rev-vdW-DF2 gives subsurface interstitial B under the Ru/Si-terminated CsCl-type RuSi(110) surface (1.4 B atoms/nm², most stable site up to 2.15 Å deep) (remark: a host atom moved far off its site) a maximal displacement magnitude among host atoms of 1.29 Å and a host deformation energy of 1.90 eV.
rev-vdW-DF2 predicts that the transition state for H penetration into the Ir(100) surface (1.7 H/nm², most stable surface site ↔ most stable subsurface site within the top 2.15 Å) (remark: the real surface reconstructs, unlike this one) has a maximal displacement magnitude among host atoms of 0.36 Å and a host deformation energy of 0.69 eV.
rev-vdW-DF2 gives atomic P on the Si-terminated C54-TiSi2(111) surface (axes a < b < c, 1.5 P atoms/nm², most stable site) (remark: the clean surface is partly reconstructed) a maximal displacement magnitude among host atoms of 0.23 Å and a host deformation energy of 0.21 eV.
rev-vdW-DF2 predicts that Si* on Rh(111) (1.8 Si/nm², most stable site) has a maximal displacement magnitude among host atoms of 0.11 Å and a host deformation energy of 0.13 eV.